Simulation summary

reaction H2O2* → 2 OH* on Rh(111) precovered with 1.3 hfac per nm², 1.57 nm² cell, hfac: hexafluoroacetylacetonate by optB88-vdW//rev-vdW-DF2 (remark: the same calculation in rev-vdW-DF2 missed its lab check on clean surfaces' barriers; the saddle is mainly another motion than the bond's breaking; the clean surface's value is doubtful; the clean surface's cell may differ in width) => energy of the transition state less that on the clean surface, both relative to the gas -0.44 eV
Si3H8 adsorbed on Si-terminated TaSi2(10-12) precovered with 3.9 N(CH3)2 per nm², 1.53 nm² cell by rev-vdW-DF2 (remark: this method missed its lab check on clean surfaces; an adsorbed state may be short-lived; it may split as it lands) => adsorption energy (negative if bound) -0.44 eV
reaction Al(CH3CH(CH2)CH3)2(MeCp)* → Al(CH3CH(CH2)CH3)2* + (MeCp)* on Al-terminated D023-ZrAl3(110) by optB88-vdW//rev-vdW-DF2 (remark: this method puts whole depositions too far uphill) => reaction energy (each species adsorbed separately) -0.67 eV
the reaction HCHO* → HCO* + H* on Ir(111) precovered with 3.1 acac per nm², 1.61 nm² cell, acac: acetylacetonate by optB88-vdW//rev-vdW-DF2 (remark: the same calculation in rev-vdW-DF2 missed its lab check on clean surfaces' barriers; the layer rearranges into a higher form than its reference, and a lower one may exist; the layer has a lower arrangement that the search missed; the search may have missed a lower arrangement of the layer; the saddle is mainly another motion than the bond's breaking) => activation barrier from the adsorbed reactant 0.14 eV
the transition state of the gas-phase protolysis Ru(Me-amd)2(CO)2 + H2O2 → Ru(Me-amd)(OOH)(CO)2 + HMe-amd, singlet path; HMe-amd: N,N'-dimethylacetamidine, Me-amd: N,N'-dimethylacetamidinate by ωB97X-D3(BJ) => H-N distance (forming bond) 1.60 Å, H-N Mayer bond order (forming bond) 0.13
amorphous mixed oxide of indium, gallium and zinc in the atomic proportions 1:4:1, Ga atom (bonded to 5 O; to 4 O without the defect; 2.70 Å from the defect) at interstitial H (charge -1; as a hydroxyl; nearest metals Zn at 2.4 Å, Ga at 2.4 Å, Ga at 2.4 Å, Ga at 2.5 Å and Ga at 2.7 Å) by HSE06 on r2SCAN geometries (remark: such values missed their lab check; a learned potential made the glass; metals trap two of the electrons, and in HSE06 such forms are almost never as stable as charge +1; includes a lasting rearrangement of the glass) => quadrupole coupling C_Q of ⁷¹Ga -9.7 MHz
gaseous Mg(OH)(OiPr), name: hydroxo(isopropoxo)magnesium by binary-encounter-Bethe (BEB) theory on G0W0 levels//ωB97X-D3(BJ) (remark: not checked against measurements) => electron energy at the peak of the ionization cross section 76 eV
[Zr(C₆H₅O)(OH)₃(H₂O)₂](aq), distorted octahedral, singlet, ligand bound by 1 phenolic O; ligand, in any protonation state: phenolate by ωB97M-V/SMD//B3LYP-D4 with no outer waters => HOMO energy -8.412 eV, LUMO energy (may be a diffuse state) 0.636 eV, continuum solvation energy -171.1 kJ/mol, dipole moment 12.63 D
MoSi₂ in I4/mmm, no. 139, (001) cleavage through a layer of substitutional Zr on Mo sites, C11b structure, 2.44 Zr per nm² or 1 per 4 primitive cells of the plane, neutral cell, cut between atomic planes 1.33 Å apart, with Si outermost on both sides, with Zr in the crystal before cleaving by DFT-r2SCAN => Bader charge of Zr 1.22 e, shortest Zr-Si distance 2.675 Å, expansion normal to the sheet 0.12 Å
monoclinic (P21/c) HfO2 with C on 3.12% of the anion sites and compensating vacancies on 3.12% of the O sites, stress-free, Hf32C2O60 cell by HSE06 on r2SCAN+rVV10 geometries (remark: not checked against measurements) => highest filled level relative to the polar Pca21 phase's (aligned at the anions) -2.03 eV, lowest empty level relative to the polar Pca21 phase's (aligned at the anions) -0.16 eV
[Cr(C₆H₄O₂)₂(H₂O)₂]⁻ in aqueous solution, octahedral, quartet, ligand bound by 4 phenolic O; ligand, in any protonation state: catecholate by ωB97M-V/SMD//B3LYP-D4 with no outer waters => intrinsic atomic orbital charge on Cr 1.47 e, mean intrinsic atomic orbital charge per catecholate ligand -1.37 e, mean intrinsic atomic orbital charge per water ligand 0.14 e, intrinsic atomic orbital charge on the most positive H 0.436 e, spin population on Cr 2.89
luzonite Ga₃AlAs₄, substitutional Au on the Ga site, ordered phase of the alloy by DFT-HSE06 (remark: not converged with the cell's size; spin-orbit coupling matters here, and is left out; less sure for a partly filled d or f shell; a lower state may be missing) => transition level above valence band (0/-1) 0.40 eV, transition level below conduction band (0/-1) 1.27 eV
monoclinic HfO₂ in P2₁/c, no. 14, substitutional W on the Hf site next to substitutional Si on the Hf site, net spin moment: 1 μB for charge -1, 2 μB for charge -2, metastable defect configuration for charge -1 by HISS (remark: may be a broken-symmetry spin state; a lower electronic state was found; the host also self-traps holes; such values missed their lab check) => emission width at 0 K (hole capture at charge -2) 0.50 eV
amorphous phase of SnO₂, one He atom, static geometry at the minimum-energy site of one simulation cell, centre 1.52 Å from the closest atom of the guest-free glass, closest contact He···O = 2.33 Å by r2SCAN+rVV10 (remark: a learned potential made the glass; bonds of the glass change) => harmonic wavenumber of the guest with the glass held still (highest mode) 460 cm-1, harmonic wavenumber of the guest with the glass held still (2nd highest mode) 270 cm-1, harmonic wavenumber of the guest with the glass held still (3rd highest mode) 210 cm-1
β-PbF2(111), reaction Pb* + 2 F* + SiI4(g) → Pb vacancy + PbFI(g) + SiFI3(g) at a top Pb atom (originally bonded to 7 F), 1.35 nm² cell by r2SCAN+rVV10 (remark: this method missed its lab check on which materials etch; may include a rearrangement of the surface; the vacancy's form may be peculiar to r2SCAN+rVV10) => overall reaction energy per atom removed 1.62 eV
the reaction ScCl3* → ScCl2* + Cl* on Sc/Si-terminated ScSi(010) (axes c < a < b) by r2SCAN+rVV10//rev-vdW-DF2 (remark: this method puts whole depositions too far uphill) => reaction energy (each species adsorbed separately) 0.55 eV
low-cristobalite SiO₂(101) (single-silanol coverage: 4.9 nm⁻²), band of the bend of OH bonded to Si (mixed with the Si-O stretch of OH bonded to Si; motion of the slab's own bonds; one mode per cell) at the reacting site before the step O-H* + Hf(NEtMe)4 → O-Hf(NEtMe)3* + HNEtMe, cell covering 1.6 square nanometres by r2SCAN+rVV10 => share of the named motion in the band 61 %
gaseous CoCp(chd), name: (1,3-cyclohexadiene)(cyclopentadienyl)cobalt by G0W0@ωB97X-D3(BJ)//ωB97X-D3(BJ) (remark: not checked against measurements) => binding energy of occupied level 19 (counted from the highest, with levels of like energy grouped) 17.5 eV, binding energy of occupied level 20 (counted from the highest, with levels of like energy grouped) 17.9 eV, binding energy of occupied level 21 (counted from the highest, with levels of like energy grouped) 19.2 eV, binding energy of occupied level 22 (counted from the highest, with levels of like energy grouped) 19.7 eV, binding energy of occupied level 23 (counted from the highest, with levels of like energy grouped) 22.4 eV, binding energy of occupied level 24 (counted from the highest, with levels of like energy grouped) 22.9 eV
the reaction Co(iPr-amd)2* → Co(iPr-amd)* + iPr-amd* on Co/Si-terminated CoSi2(110), iPr-amd: N,N'-diisopropylacetamidinate by harmonic transition-state theory on rev-vdW-DF2 (remark: this method missed its lab check on barriers; the surface itself rearranges; DFT didn't follow the whole path; further bonds break past the saddle) => log10 of the forward rate constant in s⁻¹ (200 °C) 7.4, log10 of the forward rate constant in s⁻¹ (300 °C) 8.4, log10 of the forward rate constant in s⁻¹ (400 °C) 9.1, log10 of the backward rate constant in s⁻¹ (300 °C, per site at unit coverages) -20.3, log10 of the reaction probability per collision from the gas (300 °C) 0.0
B-doped silica glass with B/Si = 4/15 (simulated as Si₃₀B₈O₇₂), one H2O molecule, at one cell's bottleneck, in a ring of 8 Si, 2 B and 10 O atoms, centred 2.21 Å from the nearest atom of the undisturbed glass, closest contact H to O 1.86 Å, at the transition state by r2SCAN+rVV10 (remark: the glass is a bond-switching model; a lower path may be missing) => harmonic wavenumber of the guest with the glass held still (highest mode) 3870 cm-1, harmonic wavenumber of the guest with the glass held still (2nd highest mode) 3760 cm-1, harmonic wavenumber of the guest with the glass held still (3rd highest mode) 1590 cm-1, harmonic wavenumber of the guest with the glass held still (4th highest mode) 500 cm-1, harmonic wavenumber of the guest with the glass held still (5th highest mode) 400 cm-1, harmonic wavenumber of the guest with the glass held still (6th highest mode) 310 cm-1
O vacancy with added S near the amorphous La₂O₃/amorphous SiO₂ interface, 1.8 Å deep in a-La₂O₃, measured from interface 1 by DFT-HSE06 (remark: one site in one model; its depth differs with its charge; this method missed its lab check) => isotropic La-139 hyperfine coupling of the atom with the most spin (charge state -1) 387.2 MHz
wurtzite AlN in P63mc, Hf on Al's site next to Si on Al's site, charge +1, spin 1/2, about C1 symmetry, nucleus: Al with 4 N at 1.87 to 1.95 Å, 3.26 Å from the atom with the most spin by PBEsol on HSE06 geometries (remark: sensitive to the k-mesh; rough, as it's sensitive to the k-mesh; the isotropic part lacks core polarization) => isotropic ²⁷Al hyperfine coupling a 21.5 MHz, axial ²⁷Al hyperfine coupling b (A∥ = a + 2b) 1.23 MHz
bare p(2x2) Si(100) slab with buckled Si–Si dimers, band of the antisymmetric Hf-Cl stretch of Cl bonded to Hf (mixed with the motion of the slab's own bonds; one mode per cell) at the reacting site after the step HfCl3* → HfCl2* + Cl* (earlier: HfCl4 dissociates at its bond to Cl), cell covering 1.2 square nanometres by DFT-PBEsol (remark: not checked against measurements; the product may have lower forms; less sure, as it couples to atoms that were held) => infrared intensity (per cell, field normal to the surface) 5.4 km/mol
GaAs in F4̄3m, no. 216, Si substituting for Ga at an undissociated screw dislocation, Burgers vector 1/2⟨110⟩, line along ⟨110⟩, core structure: glide set, reconstructed with a double period, one defect per 16.0 Å of line by HSE06 on r2SCAN geometries (remark: not checked against measurements) => most stable charge state (at the core, Fermi level at mid-gap) 0.00 e, most stable charge state (in the bulk, Fermi level at mid-gap) 1 e, transition level above the bulk valence band (+1/0, at the core) 0.65 eV, transition level above the bulk valence band (0/-1, at the core) 0.88 eV
hexagonal La₂O₃ with a bare (0001) surface, surface O atom (bonded to 3 La, and to Hf of the adsorbate; 0.4 Å above the adsorbate-free surface's top heavy atom) beside intact adsorbed HfCl4, adsorbate coverage of 0.83 per nm² by r2SCAN ΔSCF on r2SCAN+rVV10 geometries (remark: its lab check passed, but had no case like this; a little less sure, as it converged slowly) => core-level O 1s binding energy (from the vacuum level of the adsorbate-free surface, calibrated to one measured line) 535.11 eV
clean β-Si₃N₄(101̄0) surface, F atom (bonded to H, and to Si of the surface) of intact adsorbed HF, adsorbate coverage of 0.76 per nm² by r2SCAN ΔSCF on r2SCAN+rVV10 geometries (remark: not checked against measurements; at best metastable, as a reacted form is lower; less sure, as electrons probably drifted into a level that the hole pulls down) => core-level F 1s binding-energy shift (relative to F bonded to H in gaseous HF) 1.60 eV, final-state (screening) part of the F 1s shift (relative to F bonded to H in gaseous HF) -2.62 eV
reaction AlH3(N(CH3)3)* → AlH3* + N(CH3)3* on Al-terminated θ-CuAl2(001) precovered with 3.3 (Cp) per nm², 1.83 nm² of surface per periodic cell by harmonic transition-state theory on rev-vdW-DF2 (remark: this method missed its lab check on clean surfaces' barriers; the surface itself rearranges; an adsorbed state may be short-lived; the barrier may be far too high, as the path may not begin at the reactant's lowest pose; the saddle has no imaginary mode on a rigid slab; the layer rearranges into a higher form than its reference, and a lower one may exist; the search may have missed a lower arrangement of the layer; may be too fast, as any rise to the separated fragments isn't counted) => log10 of the forward rate constant in s⁻¹ (200 °C) 3.8, log10 of the forward rate constant in s⁻¹ (300 °C) 5.5, log10 of the forward rate constant in s⁻¹ (400 °C) 6.6
amorphous Hf₀.₅Zr₀.₅O₂ on an amorphous SiO₂ substrate, Zr atom (bonded to 6 O at 2.01 to 2.47 Å; 4.5 Å from the defect's centre; 6.1 Å into the amorphous Hf0.5Zr0.5O2 from the interface) at interstitial H (charge -1; 3.0 Å into the amorphous Hf0.5Zr0.5O2 from the interface) in a stack by PBEsol ΔSCF on HSE06 geometries (remark: atoms' shifts narrowly missed their lab check; one small model of the interface) => core-level Zr 3d binding-energy shift (relative to the mean line inside the amorphous Hf0.5Zr0.5O2 without the defect) 0.11 eV, initial-state part of the Zr 3d shift (relative to the mean line inside the amorphous Hf0.5Zr0.5O2 without the defect) 0.14 eV, final-state (screening) part of the Zr 3d shift (relative to the mean line inside the amorphous Hf0.5Zr0.5O2 without the defect) -0.03 eV
clean rutile GeO₂(110) surface after O → 2 Cl exchange at 5.6 O sites per nm², reaction O(surface) + 2 HCl(g) → 2 Cl(surface) + H2O(g), simulation cell with a 1.07 nm² cross-section parallel to the surface by HSE06//r2SCAN+rVV10 (remark: not checked against measurements; a rebuilt layer, which a real surface needn't reach; sensitive to the slab's thickness) => mean reaction energy (from zero up to this coverage) -0.80 eV, mean reaction energy (from 3.7 per nm² up to this coverage) -1.52 eV
dissociation of HCN* into CN* and H* on the Si-terminated Mo₃Si(110) surface precovered with 17.7 Si atoms/nm², 1.35 nm² of surface per periodic cell by optB88-vdW//rev-vdW-DF2 (remark: the same calculation in rev-vdW-DF2 missed its lab check on clean surfaces' barriers; the surface itself rearranges; the layer rearranges into a lower form than its reference; the search may have missed a lower arrangement of the layer; the saddle is mainly another motion than the bond's breaking) => reverse activation barrier from the separately adsorbed products 1.15 eV
platinum at the coincidence-lattice interface of molybdenum (110) with the (0001) face of β-phase Si₃N₄, solute substitution for Mo at a distance of 1.1 Å from the interface plane, one solute per 1.05 nm², 15:2 surface-cell coincidence, 19.5° rotation, strain on Si₃N₄ 3.6% and 1.5% by DFT-r2SCAN (remark: not checked against measurements; an idealized interface, with no sites tried inside the Si3N4) => segregation energy from a substitutional site in bulk Mo (negative if bound) -1.40 eV
YAG (Y3Al5O12) in Ia-3d, Ba on Y's site, with the pure elements as reservoirs by DFT-HSE06 (remark: a lower state may be missing; a hybrid suits this metal reservoir poorly; not checked against measurements) => formation energy with Fermi level in mid gap 4.73 eV, most stable charge with Fermi level in mid gap -1 e, formation energy with Fermi level at valence band top (charge +1) 6.25 eV, formation energy with Fermi level at valence band top (charge 0) 6.89 eV, formation energy with Fermi level at valence band top (charge -1) 7.87 eV